First-principles data

When gaseous CoH(cod)⁺ (doublet, rearranged, cation of: (1,5-cyclooctadiene)hydridocobalt) is calculated with B2GP-PLYP-D3(BJ)//ωB97X-D3(BJ) (remark: a ground state's spin is unsure), the electronic energy of the quartet relative to the doublet is 0.28 eV.
When gaseous FeCpMe(CO)2⁻ (doublet, anion of: dicarbonyl(cyclopentadienyl)(methyl)iron) is calculated with B2GP-PLYP-D3(BJ)//ωB97X-D3(BJ) (remark: spin-contaminated), the electronic energy of the quartet relative to the doublet is 0.80 eV.
We ran PBE0-D3(BJ)//ωB97X-D3(BJ) on gaseous CoCp(CO)(thf)⁺ (doublet, cation of: carbonyl(cyclopentadienyl)(tetrahydrofuran)cobalt) and found that its electronic energy of the quartet relative to the doublet is 0.40 eV.